rhombohedral CrIr2Pd in R-3m, (11-20) facet, 4.0 Å film; HSE06 hybrid DFT (remark: doubtful: it includes the strain energy of another functional's geometry); γ_surf: 2.47 J m⁻²
hexagonal Hf2Mn3Ge in P6_3/mmc, (10-10) facet, 8.5 Å film; r2SCAN meta-GGA (remark: doubtful); γ_surf: 2.04 J m⁻²
tetragonal SrMg4 in I4/m, (101) facet, 12.8 Å film; r2SCAN meta-GGA; γ_surf: 0.79 J m⁻²
monoclinic Mn3Zn2Ga2 in C2/m, (100) facet, 9.0 Å film; HSE06 hybrid DFT (remark: doubtful: it includes the strain energy of another functional's geometry); γ_surf: 1.17 J m⁻²